According to WC, ZrNiSi4 (space group #166) has a DOS within ~0.2 eV of EF of 0.283 states/eV per atom. At the revPBE+SOC level, CdPtAgGa (space group #216) shows a DOS within ~0.2 eV of EF of 0.335 states/eV per atom and an average Fermi velocity of 9.937 10⁵ m/s. According to GGA-PBEsol, PtPdTe4 (space group P2/m) (+2% biaxial strain in the (001) plane) has a DOS within ~0.2 eV of EF of 0.449 states/eV per atom, a strain energy per atom of 6.554 meV atom⁻¹ and a half-trace of the in-plane stress tensor (compression negative) of 2.119 GPa. At the GGA-PBE level, B2 nickel monoaluminide shows a DOS within ~0.2 eV of EF of 0.429 states/eV per atom and an average Fermi velocity of 6.844 10⁵ m/s. According to r2SCAN meta-GGA, ordered HgMnSe0.5Te1.5 (space group #156) (remark: doubtful: it relaxed to a cell whose proportions differ from the given one's by over 8%) has a DOS within ~0.2 eV of EF of 0.299 states/eV per atom, a spin polarisation of the electronic states near the Fermi level of 77.15 % and a maximum local spin moment of 3.518 Bohr magnetons. At the GGA-PBE level, Mn2FeCo (space group #25) (+2% axial strain in the [001] direction) (remark: doubtful) shows a DOS within ~0.2 eV of EF of 1.175 states/eV per atom, an average Fermi velocity of 2.674 10⁵ m/s, a strain energy per atom of 5.395 meV atom⁻¹ and a uniaxial stress (tension positive) of 8.065 GPa. According to optB88-vdW, TaSnS2Se2 (space group #156) (-0.8% (0001) biaxial strain) has a DOS within ~0.2 eV of EF of 0.377 states/eV per atom and a half-trace of the in-plane stress tensor (compression negative) of -1.247 GPa. At the r2SCAN meta-GGA level, TeSe3 (space group #123) (-0.8% axial strain in the [001] direction) (remark: doubtful) shows a DOS within ~0.2 eV of EF of 0.499 states/eV per atom. At the GGA-PBEsol level, WReSe4 (space group #187) (under 3 GPa pressure) shows a DOS within ~0.2 eV of EF of 0.501 states/eV per atom. According to PW91, delta-titanium nitride has a DOS within ~0.2 eV of EF of 0.425 states/eV per atom and an average Fermi velocity of 7.007 10⁵ m/s. At the DFT-LDA level, ordered PtPdGe0.5Si1.5 (space group #6) (-2.25% axial strain in the [010] direction) shows a DOS within ~0.2 eV of EF of 0.287 states/eV per atom. According to GGA-PBE, TiHfCN (space group R3m) (-0.5% uniaxial strain along [11-20]) has a DOS within ~0.2 eV of EF of 0.309 states/eV per atom, an average Fermi velocity of 6.445 10⁵ m/s, a strain energy per atom of 0.390 meV atom⁻¹ and a uniaxial stress (tension positive) of -2.216 GPa.